a-Si3N4 with 4.3 NH2/nm² and 4.3 NH/nm², reaction [C2H3O2]* + RuCpEt(CO)2 → [C2H3O2]Ru(C5H5)Et(CO)* + CO (RuCpEt(CO)2 = dicarbonyl(cyclopentadienyl)(ethyl)ruthenium) at a full inhibitor layer of acetic acid (bound by AcOH + NH2* → C2H3O2* + NH3; 4.3 per nm²), 1.16 nm² supercell by HSE06-D3(BJ)//r2SCAN+rVV10 (remark: not checked against measurements; its edge-sharing tetrahedra may be unusually reactive; one patch of a glass that a learned potential made; the separated products may be too high; the slab has a lower form) -> reaction energy to the fully separated products, referenced to the separated reactants 1.21 eV
Si(100)-(2×1), with one H on each dimer atom, reaction PCl3 → PCl2* + Cl* (opening one of the surface's Si-Si bonds), 1.18 nm² cell by r2SCAN+rVV10 (remark: not checked against measurements) -> reaction energy to the adsorbed products relative to the separated reactants (annealed surface) -0.92 eV
surface reaction TaI5* + H* → TaI4* + HI* on the Si-terminated TaSi2(10-12) surface by r2SCAN+rVV10//rev-vdW-DF2 (remark: this method puts whole depositions too far uphill) -> reaction energy E_rxn, non-interacting separate adsorbates 0.40 eV
cyclo[CH(SiI2)CHCHCHCH](ads) → Cp(ads) + SiI2(ads) on the mixed Ru/Si-terminated (110) surface of CsCl-structured RuSi by RPBE//rev-vdW-DF2 (remark: not checked against measurements) -> reaction energy E_rxn, non-interacting separate adsorbates 0.61 eV
Ta(CH3O)3(NH)(ads) → Ta(CH3O)3(ads) + NH(ads) on ε-TaN(10-11) (N termination) by RPBE//rev-vdW-DF2 (remark: this method puts whole depositions too far uphill) -> reaction energy E_rxn, non-interacting separate adsorbates -0.20 eV
*CH3CO → *CH2CO + *H on Ir(111) predosed with zinc to 15.5 atoms nm⁻², surface cell area 1.03 nm² by RPBE//rev-vdW-DF2 (remark: not checked against measurements) -> reaction energy E_rxn, non-interacting separate adsorbates 1.41 eV
amorphous SiO2 with 4.1×10¹⁴ OH/cm², reaction [C2H3O2]* + RuCp2 → C5H5* + [C2H3O2]Ru(C5H5) (RuCp2 = bis(cyclopentadienyl)ruthenium) at a full inhibitor layer of acetic acid (bound by AcOH + OH* → C2H3O2* + H2O; 3.4 per nm²), 1.45 nm² supercell by r2SCAN+rVV10 (remark: not checked against measurements; one patch of a glass that a learned potential made; the slab has a lower form) -> ΔE, separated reactants → adsorbed products 1.18 eV
the reaction Ti(Cp)* + H* → Ti* + CpH* on Al-terminated Al3Ti(110) by r2SCAN+rVV10//rev-vdW-DF2 (remark: this method puts whole depositions too far uphill) -> reaction energy E_rxn, non-interacting separate adsorbates 2.37 eV
surface reaction Mo(OH)Cl4_ads → MoOCl4_ads + H_ads on single-crystal Mo(321) by optB88-vdW//rev-vdW-DF2 (remark: this method puts whole depositions too far uphill) -> reaction energy E_rxn, non-interacting separate adsorbates -1.05 eV
amorphous Al2O3 with 7.2×10¹⁴ OH/cm², reaction [C4H9O3P]H* + HfCl4 → [C4H9O3P]HfCl3* + HCl at a full inhibitor layer of butylphosphonic acid (bound by BuPO3H2 + OH* → PC4H10O3* + H2O; 5.4 per nm²), less one molecule per cell,, 1.11 nm² supercell by ωB97M-V//r2SCAN+rVV10 (remark: not checked against measurements; a chelated product may be lower; one patch of a glass that a learned potential made; the reference layer relaxed to a lower form; the slab has a lower form) -> ΔE, separated reactants → adsorbed products -0.43 eV, reaction energy to the fully separated products, referenced to the separated reactants -0.28 eV
amorphous Ta2O5 with 4.7 OH per nm², carrying the product of O-H* + Ru(dmbd)(CO)3 → O-Ru(CO)3(dmbd·H)*, reaction Ru(CO)3(dmbd·H)* + H2 → RuH(CO)3(dmbd·H)* + H* (with that H on an atom that held the fragment), 1.27 nm² supercell by ωB97M-V//r2SCAN+rVV10 (remark: not checked against measurements; a product has no bond to the surface, and might desorb; one patch of a glass that a learned potential made; other bonds change too; the precursor's own reaction is doubtful; the slab has a lower form) -> ΔE, separated reactants → adsorbed products -0.19 eV
the reaction CH3CH(CH3)NCCHNC(CH)CH3* → CH3CH(CH3)NCCHNC(C)CH3* + H* on Al/Co-terminated CoAl(110) by RPBE//rev-vdW-DF2 (remark: not checked against measurements; the program warned about an electronic state) -> reaction energy E_rxn, non-interacting separate adsorbates 0.00 eV